Calculated properties

formula, case, method, remark, result
amorphous SiO2 with 4.1 OH/nm², "reaction O-H* + O-Si(nPr)(OMe)2* → (O)2Si(nPr)(OMe)* + MeOH (later ligand exchange; following O-H* + Si(nPr)(OMe)3 → O-Si(nPr)(OMe)2* + MeOH; the grafted Si is bonded to one O of the surface), lateral cell area of 1.45 nm²", transition-state theory on HSE06-D3(BJ)//r2SCAN+rVV10, r2SCAN+rVV10 missed its lab check on barriers; one patch of a glass that a learned potential made, log10[k(100 °C)/s⁻¹] -5.3; log10[k(200 °C)/s⁻¹] -1.8; log10[k(300 °C)/s⁻¹] 0.4; log10[k(400 °C)/s⁻¹] 2.0
β-Si3N4(0001) slab with 6.0 NH2 and 6.0 NH surface sites per nm², "reaction N-H* + Mg(EtCp)2 → N-Mg(EtCp)* + EtCpH (first ligand exchange), lateral cell size 1.50 nm²", transition-state theory on r2SCAN+rVV10, this method missed its lab check on barriers, "base-10 log of the elementary-step rate constant, in s⁻¹, from the adsorbed initial state at 100 °C -2.8; base-10 log of the elementary-step rate constant, in s⁻¹, from the adsorbed initial state at 200 °C 0.4; base-10 log of the elementary-step rate constant, in s⁻¹, from the adsorbed initial state at 300 °C 2.5; base-10 log of the elementary-step rate constant, in s⁻¹, from the adsorbed initial state at 400 °C 4.0"
(111) face of silicon with all top-layer atoms singly terminated by OH, "etch step (*Si)3Si(OH) + HF(g) + HF(g) → (*Si)3SiF + HF(g) + H2O(g) (HF replacing OH, with a second HF as the proton's relay), 1.15 nm² slab model", transition-state theory on HSE06-D3(BJ)//r2SCAN+rVV10, r2SCAN+rVV10 missed its lab check on barriers; a higher saddle may lie on the way; the products lie above the transition state, log base 10 of the per-second reaction rate constant of the adsorbed species at 25 °C -7.1; log base 10 of the per-second reaction rate constant of the adsorbed species at 250 °C 1.4; log base 10 of the per-second reaction rate constant of the adsorbed species at 600 °C 6.0